{"formula": "AlB2-type ScB2", "xc": "TM", "D(E) averaged from about 0.2 eV below to about 0.2 eV above EF [states/eV per atom]": 0.301, "Fermi-surface average of vF [10⁵ m/s]": 6.165}
{"formula": "quaternary Heusler CrFeCoGe", "sg": "F-43m", "xc": "WC", "D(E) averaged from about 0.2 eV below to about 0.2 eV above EF [states/eV per atom]": 0.733, "Fermi-surface average of vF [10⁵ m/s]": 1.416, "spin polarisation near the Fermi level [%]": 97.99, "largest atomic spin magnetic moment [μB]": 1.653}
{"formula": "trigonal MgCo2Zn3Si2", "sg": "P3m1", "xc": "DFT-r2SCAN", "D(E) averaged from about 0.2 eV below to about 0.2 eV above EF [states/eV per atom]": 0.241}
{"formula": "monoclinic CoAuInSb", "sg": "P2/m", "xc": "mBEEF", "D(E) averaged from about 0.2 eV below to about 0.2 eV above EF [states/eV per atom]": 0.474}
{"formula": "Si2S3", "sg": "P-31m", "xc": "r²SCAN+rVV10", "D(E) averaged from about 0.2 eV below to about 0.2 eV above EF [states/eV per atom]": 0.325}
{"formula": "Co4RuNiAl2", "sg": "Cmmm", "xc": "r²SCAN-L", "D(E) averaged from about 0.2 eV below to about 0.2 eV above EF [states/eV per atom]": 1.118, "spin polarisation near the Fermi level [%]": -40.29, "largest atomic spin magnetic moment [μB]": 1.050}
{"formula": "tetragonal TiTa4Fe5", "sg": "P4/mmm", "xc": "optB88-vdW", "D(E) averaged from about 0.2 eV below to about 0.2 eV above EF [states/eV per atom]": 0.801, "spin polarisation near the Fermi level [%]": 67.70, "largest atomic spin magnetic moment [μB]": 1.080}
{"formula": "tetragonal Au4SnSb", "sg": "P4mm", "xc": "DFT-r2SCAN", "D(E) averaged from about 0.2 eV below to about 0.2 eV above EF [states/eV per atom]": 0.288}
{"formula": "tetragonal ScSi2", "sg": "I4/mmm", "xc": "DFT (LDA)", "D(E) averaged from about 0.2 eV below to about 0.2 eV above EF [states/eV per atom]": 0.971, "Fermi-surface average of vF [10⁵ m/s]": 4.102, "total-energy difference E − E_Cmcm [meV per atom]": 252.8}
{"formula": "MoB", "sg": "I41/amd", "xc": "DFT-PBEsol", "D(E) averaged from about 0.2 eV below to about 0.2 eV above EF [states/eV per atom]": 0.326}
{"formula": "monoclinic Co3Ag2Cu2", "sg": "Cm", "xc": "DFT-PBEsol", "D(E) averaged from about 0.2 eV below to about 0.2 eV above EF [states/eV per atom]": 0.949, "spin polarisation near the Fermi level [%]": -63.91, "largest atomic spin magnetic moment [μB]": 1.620}
{"formula": "HfZrTi2N4", "sg": "R3m", "xc": "N12", "D(E) averaged from about 0.2 eV below to about 0.2 eV above EF [states/eV per atom]": 0.363}